Computed values

| compound | space group | case | method | result |
|---|---|---|---|---|
| CoFe | Cmmm | at 4 GPa | DFT (PBEsol) | maximum distance from Fe to its first-shell neighbors 2.411 Å; dilatation ΔV/V -1.795 % |
| Fe3NiB2 | Fmm2 | - | DFT-LDA | maximum distance from Fe to its first-shell neighbors 2.637 Å |
| FeCoB2 | Pmc21 | - | DFT (PBEsol) | maximum distance from Fe to its first-shell neighbors 2.117 Å |
| Fe4CoPdNi2 | Amm2 | +4.5% biaxial strain in the (001) plane | DFT (PBEsol) | maximum distance from Fe to its first-shell neighbors 2.753 Å; out-of-plane strain ε⊥ for the (001) orientation -3.486 % |
| Fe7NiB4 | Amm2 | at 2.5 GPa | DFT (PBE) | maximum distance from Fe to its first-shell neighbors 2.694 Å; dilatation ΔV/V -1.065 % |
| MnFePt | Fmm2 | -4.5% uniaxial strain along [001] | DFT (PBE) | maximum distance from Fe to its first-shell neighbors 2.747 Å; mean ε_trans 1.956 % |
| MnFeCo2Ni4 | Pmm2 | +1.2% uniaxial strain along [001] | DFT (PBEsol) | maximum distance from Fe to its first-shell neighbors 2.475 Å; mean ε_trans -0.422 % |
| MnFePt2 | Pmmm | +1.6% uniaxial strain along [010] | DFT (PBE) | maximum distance from Fe to its first-shell neighbors 2.760 Å; mean ε_trans -0.584 % |
| NaLiFe2F6 | Amm2 | -2% uniaxial strain along [001] | DFT (PBEsol) | maximum distance from Fe to its first-shell neighbors 2.071 Å; mean ε_trans 0.691 % |
| CrFePtPd | Pmm2 | - | DFT (PBEsol) | maximum distance from Fe to its first-shell neighbors 2.698 Å |
| MnFe3B4 | Pm | +1% biaxial strain in the (001) plane | DFT (PBEsol) | maximum distance from Fe to its first-shell neighbors 2.185 Å; out-of-plane strain ε⊥ for the (001) orientation -1.120 % |
| MnFeCo2 | Imm2 | -2.4% biaxial strain in the (001) plane | DFT (PBEsol) | maximum distance from Fe to its first-shell neighbors 2.823 Å; out-of-plane strain ε⊥ for the (001) orientation 1.148 % |